Simulation summary

Calculations on BaSnHfZrO6 (space group Fmm2) with revPBE (remark: doubtful: it includes the strain energy of another functional's geometry) yield an energy of formation of -2.69 eV/atom.